DFT results

crystal & space group & functional & largest spin moment on one atom [μB] \\
\hline
lithium niobium cobalt oxide (Li$_{4}$NbCo$_{3}$O$_{8}$) & R-3m & DFT (PBEsol) & 2.665 \\